When an Al vacancy near the interface of pseudomorphic Al0.5Ga0.5N on GaN(0001) (Ga-polar (0001) GaN/Al0.5Ga0.5N interface 1, 1.6 Å into the Al0.5Ga0.5N, site with 4 N bonds) is calculated with DFT-HSE06 (remark: one site in one model; a metastable level; the defect moves or rebonds away from this site; includes a wider rearrangement of the stack; this method missed its lab check; includes rebonding), the defect level above the GaN VBM for a change of charge from +3 to +2 with atoms frozen in the initial-state geometry is 2.06 eV, the E_rel (q: +3 → +2, after the vertical transition) is 1.03 eV, the defect level above the GaN VBM for a change of charge from +2 to +3 with atoms frozen in the initial-state geometry is -0.12 eV, the E_rel (q: +2 → +3, after the vertical transition) is 1.14 eV and the configuration-coordinate difference ΔQ between the +3 and +2 charge states is 4.1 amu^½ Å.
We ran r2SCAN with a full core hole on an O atom (neighbours Zn at 1.98 Å (which has 4 O), Zn at 2.00 Å (5 O), Zn at 2.08 Å (4 O), In at 2.18 Å (5 O); 2.71 Å from the defect) at an O vacancy (charge +2; the missing O was bonded to 2 In and 1 Zn; nearest metals Zn at 2.3 Å, In at 2.3 Å, In at 2.8 Å, In at 3.1 Å and In at 3.2 Å) in amorphous InGaZnO_x (In/Ga/Zn molar ratio 2/1/3) (1 eV broadening, energies calibrated against the measured ZnO peak) (remark: not checked against measurements; a learned potential made the glass) and found that its O K-edge XAS peak cross-section (1st of 3 peaks) is 0.98 Mb, its O K-edge absorption cross section at the 2nd of 3 peaks is 0.64 Mb and its absolute height of the 3rd of 3 oxygen K-edge absorption peaks is 0.47 Mb.
We ran HSE06 at r2SCAN's lattice on interstitial Al in wurtzite AlN (space group P63mc) (charge +3, Cs symmetry) and found that its d_min(Al–N) at the defect is 1.824 angstrom.
When an O atom (bonded to 1 In, 2 Ga and 1 Zn at 1.86 to 2.17 Å) in amorphous InGaZnO_x (In/Ga/Zn molar ratio 1/1/4) (pristine, quenched model 6) is calculated with LAK on r2SCAN geometries (remark: such values missed their lab check; a learned potential made the glass), the ¹⁷O quadrupole coupling constant (C_Q) is -2.14 MHz.
We ran RPBE on rescaled r2SCAN geometries on decohesion at a (111) layer of manganese atoms substituting for rhodium in Rh (rhodium) (space group Fm-3m) (1 Mn per 4 primitive in-plane unit cells (planar density 4.0 × 10¹⁴ cm⁻²), electrically neutral cell, fracture plane between layers initially 2.19 Å apart) (remark: the same calculation in r2SCAN missed its lab check) and found that its change in relaxed ideal work of fracture per Mn atom (energy at the new surface minus that in the bulk, negative if embrittling) is -0.05 eV and its change in relaxed work of separation ΔW_sep/W_sep,0 relative to the pure crystal is -0.8 %.
We ran PBEsol at r2SCAN's lattice on Mg on Hf's site next to S on O's site in monoclinic HfO2 (space group P21/c) (charge +4, at a 3-fold site of O, C1 symmetry) and found that its average S–O bond length over 2 bonds to the defect S is 1.534 angstrom.
We ran DFT-r2SCAN on the F-43m GaSb host with tin incorporated at 3.12% of the gallium lattice positions (5.5×10²⁰ cm⁻³) (neutral dopants in a periodic supercell, lattice constants fixed at the undoped r2SCAN+rVV10 values, without SOC) (remark: not checked against measurements) and found that its energy shift on doping of the lowest component of the split conduction band minimum is -0.060 eV, its spectral weight of the lowest CBM-derived level is 85 %, its conduction band edge shift ΔE_c on doping (second-lowest split level) is 0.038 eV and its CB-edge spectral weight in the 2nd-lowest split level is 14 %.
We ran DFT-HSE06 on the K_i defect in AlSb (aluminum antimonide) (space group F-43m) (remark: a lower state may be missing; this method missed its lab check) and found that its max. stable charge state q is 1 e and its lowest stable charge state is 0.00 e.
We ran DFT-PBEsol on the band of the O-H stretch of weakly hydrogen-bonded OH bonded to Si (the higher in wavenumber of 2 such; one mode per cell) at the reacting site after the step O-SiMe3* + ZnEt2 → O-ZnEt* + SiMe3Et (earlier: SiMe3(NMe2) binds at O-H and loses NMe2 as HNMe2) on α-cristobalite SiO2(101) surface with 4.9 single silanol groups per nm² (cell area 1.6 nm²) (remark: such values missed their lab check in r2SCAN+rVV10; the product may have lower forms) and found that its harmonic frequency is 3525 cm⁻¹.
We ran ωB97M-V//r2SCAN+rVV10 on the etch step *GaF + HF(g) → *GaF-F + H (on 1 P) (HF splitting its H-F bond; once the site has reacted with 1 HF) on clean GaP(110) (1.25 nm² surface cell) (remark: not checked against measurements; other bonds change too; the product isn't quite the equation's) and found that its E_a,rev is 1.52 eV.
When an ordered monolayer of the silanetriol C11H26O3Si (O-H* + R-Si(OH)3 → O-Si(OH)2R* + H2O, R = undecyl) on 4H-SiC(0001) with one OH on every top-layer Si atom (grafting density 4.07 molecules/nm², 1 per simulation cell) is calculated with optB88-vdW on rev-vdW-DF2 geometries (remark: this kind of calculation missed its lab check; on the hexagonally stacked one of this polytype's two terraces; such changes were mostly too negative; the silanes aren't cross-linked; the uncoated slab has two close forms, which differ in work function), the surface-dipole contribution to the work function change on coating (vacuum-level step, no band bending) is 0.73 eV.
We ran rev-vdW-DF2 on atomic Mo adsorbed on Si-terminated Mo3Si(110) precovered with 14.8 O per nm² (1.35 nm² cell) (remark: the surface itself rearranges; the layer rearranges into a lower form than its reference; the layer has a lower arrangement that the search missed) and found that its net Bader charge of the adsorbate is 1.58 e, its work function shift upon adsorption is -0.15 eV and its highest adsorbate normal-mode frequency (harmonic approximation) is 338 cm⁻¹.
When the gas-phase ligand exchange via proton transfer IrCl3 + HN(CH3)2 → Ir(N(CH3)2)Cl2 + HCl is calculated with CCSD(T)//ωB97X-D3(BJ) (remark: the same calculation in ωB97M-V missed its lab check on activation energies; strong spin-orbit coupling is left out; its basis overbinds saddles with such heavy atoms, so the barrier is probably too low), the 298 K activation enthalpy for the triplet channel measured from the separated-reactant asymptote is -29.9 kJ mol⁻¹.
When the band of the in-plane vibration of H bonded to three Ru (mixed with the up-and-down vibration of H bonded to three Ru; the higher in wavenumber of 2 such; 3 modes per cell) at the reacting site after the step SiH3* → SiH2* + H* (earlier: SiH4 dissociates at its bond to H) on clean Ru(0001) (cell area 1.0 nm²) is calculated with r2SCAN+rVV10 (remark: such values missed their lab check in r2SCAN+rVV10; other bonds also changed, which the equation doesn't show; the product may have lower forms), the lowest harmonic frequency in the band is 742 cm⁻¹ and the ω_harm (highest mode of the band) is 765 cm⁻¹.
We ran DFT-r2SCAN on the C_i defect in zinc-blende indium phosphide (space group F-43m) (most stable configuration on the diffusion path) (remark: this method missed its lab check) and found that its algebraically smallest eigenvalue of P_ij, the elastic dipole tensor, in the 0 charge state (positive if the crystal expands) is 2.3 eV, its P_2 (q = 0), elastic dipole tensor eigenvalue with P_1 ≤ P_2 ≤ P_3 (positive for expansion) is 7.3 eV and its largest principal value of the elastic dipole tensor in charge state 0 (positive for lattice expansion) is 10.6 eV.
We ran DFT (LDA) on layered hexagonal (held flat) AlN with Mg on 12.5% of the cation sites and Ge on 12.5% of the cation sites (stress-free, one quasi-random Al36Mg6Ge6N48 cell) (remark: not checked against measurements) and found that its unit-cell edge length a is 3.307 angstrom and its unit-cell parameter c is 4.171 angstrom.
When the reaction HCl(g) → HCl(surface, split or whole) on restructured clean m-ZrO2(001) after adsorption of 5.6 HCl molecules per nm² (1.07 nm² surface cell) is calculated with RPBE//r2SCAN+rVV10 (remark: not checked against measurements; a rebuilt layer, which a real surface needn't reach), the mean differential reaction energy over the range from zero to this coverage is -0.75 eV and the average ΔE of reaction over the coverage range from 2.8 per nm² to the present coverage is -0.31 eV.
When the Pt_Si–S_Si pair in diamond cubic silicon (charge -1, spin 1/2, about Cs symmetry, nucleus: Si with 4 Si at 2.36 to 2.37 Å, 5.96 Å from the atom with the most spin, mean of 2 alike) is calculated with DD-PBE0 on HSE06 geometries (remark: this charge is never the stable one; the isotropic part lacks core polarization), the ²⁹Si a_iso is -29.3 MHz and the anisotropic HF interaction constant b for ²⁹Si (defined by A∥ = a + 2b) is -3.84 MHz.
When a substrate-free ZrO2 film 6 cation layers thick, cut parallel to the (001) plane of the antipolar Pbca crystal (orientation given for a 10.1 × 5.3 × 5.1 Å bulk cell, uncapped, aluminum doping in the outermost cation plane, 2 Al in place of Zr with 1 oxygen vacancy per 53 Å² cell) is calculated with r2SCAN+rVV10 (remark: not checked against measurements; the k-mesh can miss a band edge), the ionization potential (IP) at the face nearest the dopants is 6.71 eV, the VBM depth below the far-side vacuum level is 6.73 eV, the E_EA at the dopant-side face is 3.08 eV, the electron affinity of the far surface is 3.10 eV and the calculated electronic band gap (counting any surface states) is 3.6 eV.
We ran DD-PBE0 on HSE06 geometries on N on O's site next to N on O's site in hexagonal La2O3 (space group P-3m1) (charge +2, spin 1, on the O site with 6 La at a mean 2.73 Å and the O site with 4 La at a mean 2.39 Å, about Cs symmetry, nucleus: La with 5 O at 2.28 to 2.66 Å and 2 N at 2.47 to 3.04 Å, 3.04 Å from the atom with the most spin, mean of 2 alike) and found that its net unpaired spin inside the atomic Voronoi polyhedron is 0.048 electrons.
When the reaction Al(CH3)2Cl* → Al(CH3)Cl* + CH3* on Al-terminated RuAl(100) precovered with 2.5 Me-amd per nm² (1.61 nm² cell, Me-amd: N,N'-dimethylacetamidinate) is calculated with rev-vdW-DF2 (remark: this method missed its lab check on clean surfaces' barriers; the layer rearranges into a higher form than its reference, and a lower one may exist; the clean surface's cell may differ in width), the transition-state energy relative to that on the clean surface, both referenced to the gas phase is 0.36 eV.
When vanadium replacing Ga in AlGaSb2 (space group P-4m2) (chemically ordered alloy) is calculated with DD-RSH-CAM (remark: this method missed its lab check on levels), the photoluminescence linewidth at 300 K for recombination of a conduction-band electron with the defect in charge state 0 is 0.22 eV.
We ran DFT-PBEsol on antimony at the sigma-3 (110) CSL twist boundary of body-centred cubic Mo (one solute per 0.84 nm² of boundary area) (remark: only its sign in r2SCAN was checked against measurements) and found that its Rice-Wang strengthening energy per solute atom (positive = strengthening, negative = embrittling), solute in its most stable site on either fracture surface is -2.47 eV.
We ran HSE06 on r2SCAN geometries on an H atom (neighbours Zn at 1.73 Å (which has 4 O), In at 1.88 Å (3 O); nearest O at 2.42 and 2.61 Å) at an O vacancy holding two H (charge 0; as two H on metals; the missing O was bonded to 2 In and 1 Ga; nearest metals In at 1.8 Å, Ga at 2.0 Å, In at 2.9 Å, Zn at 3.1 Å and In at 3.3 Å) in amorphous In-Ga-Zn oxide (In:Ga:Zn = 3:1:1) (remark: such values missed their lab check, which had only other elements; a learned potential made the glass; includes a lasting rearrangement of the glass) and found that its ²H quadrupole coupling constant C_Q is 0.053 MHz and its EFG asymmetry parameter η is 0.43.
When a surface In atom (bonded to 5 O; 1.5 Å below the adsorbate-free surface's top heavy atom) beside the adsorbed product of the step O-InMe2* + H2O2 → O-InMe(OMe)* + H2O (earlier: InMe3 binds at O-H and loses Me as CH4) on OH-terminated bixbyite In2O3(111) with a bridging OH density of 3.4 nm⁻² (surface coverage 0.56 nm⁻²) is calculated with HSE06 ΔSCF on r2SCAN+rVV10 geometries (remark: its lab check passed, but had no case like this; the product may have lower forms), the In 3d5/2 relative binding energy (substrate line set to zero) is 0.55 eV.
When the CH3O adsorbate on Ir(111) with an existing adlayer of 1.9 C5H4Me per nm² (surface cell area 1.61 nm²) is calculated with rev-vdW-DF2, the net Bader charge of the adsorbate is -0.47 e, the work function shift upon adsorption is -0.01 eV and the highest adsorbate normal-mode frequency (harmonic approximation) is 2905 cm⁻¹.
When the removal of one surface atom as AuCl(g) on initially bare Au(111), after adsorbing 20.6 Cl per nm² (0.87 nm² cell) is calculated with RPBE//r2SCAN+rVV10 (remark: not checked against measurements; a lower structure may exist; a rebuilt layer, which a real surface needn't reach; an upper bound), the ΔE_removal at the most favorable site found, with any ligands drawn from the surface is 2.23 eV.
We ran DFT-r2SCAN on GaN (P63mc) with Cl on 2.78% of the N sites (1.2×10²¹ cm⁻³) (periodic array of neutral dopants, at the undoped r2SCAN lattice, no spin-orbit coupling) (remark: the same calculation in HSE06 missed its lab check) and found that its calculated host band gap change from the same number of free electrons alone (jellium countercharge, no dopant atoms) is -0.047 eV, its increase in the absorption threshold energy on adding the same number of electrons to the undoped host in jellium is 2.062 eV, its optical mass m_opt with the donors replaced by host atoms and jellium at the same free-electron count is 0.607 m_e and its unscreened plasma energy ħω_p of the undoped host at the same electron density in jellium is 2.36 eV.
When an O vacancy in amorphous In-Ga-Zn oxide (In:Ga:Zn = 5:1:6) (162-atom sample no. 2) is calculated with HISS + transition-state theory with r2SCAN prefactors (remark: a learned potential made the glass; not checked against measurements; corrected for the glass's own relaxation), the activation energy of the defect's diffusivity at charge +2, 100 to 400 °C is 1.44 eV and the log D_0 (base 10, D_0 in cm²/s) from the Arrhenius relation D = D_0 exp(-E_a/kT), q = +2, 100 to 400 °C is -0.8.
We ran r2SCAN+rVV10 on the band of the symmetric Co-Cl stretch of Cl bonded to three Co (mixed with the motion of the slab's own bonds; one mode per cell) at the reacting site after the step MoOCl4 → MoOCl3* + Cl* on clean Co(0001) (cell area 0.8 nm²) (remark: such values missed their lab check in r2SCAN+rVV10; the product may have lower forms) and found that its harmonic frequency is 316 cm⁻¹.
When an In atom (with a share of the trapped electrons; neighbours O at 2.12, 2.15, 2.18, 2.22 and 2.61 Å; nearest metal Ga at 2.61 Å; 3.73 Å from the defect) at interstitial H (charge -1; as a hydroxyl; nearest metals Ga at 2.3 Å, In at 2.4 Å, Ga at 2.6 Å, In at 2.6 Å and In at 3.4 Å) in amorphous oxide of In and Ga in the atomic ratio 3:1 is calculated with HSE06 on r2SCAN geometries (remark: such values missed their lab check, which had only other elements; a learned potential made the glass; it may ionize in a larger cell; metals trap two of the electrons, and in HSE06 such forms are almost never as stable as charge +1), the ¹¹⁵In quadrupolar coupling constant C_Q is 310 MHz and the EFG asymmetry parameter η is 0.86.
When a C atom (in C2H3O2; bonded to 2 O and C) of reacted acetic acid (split into C2H3O2 (on Zn) and H (on O)) on hydroxylated wurtzite ZnO(10-10), with 3.0 terminal OH, 3.0 bridging OH and 3.0 H2O per nm² (coverage 0.75 per nm²) is calculated with HSE06 ΔSCF on r2SCAN+rVV10 geometries (remark: not checked against measurements; other products may be lower; less sure, as electrons probably drifted into a level that the hole pulls down), the C 1s binding energy shift relative to C bonded to 2 O and C in gas-phase AcOH is -1.90 eV.